DFT results

tetragonal Rh₃Ga₂Al (P4/mmm, #123) (keeping the Co₃Ga₂Al lattice) was studied in DFT (r2SCAN) (remark: without LO-TO splitting), where its ω_max(Γ) equals 458 cm^-1.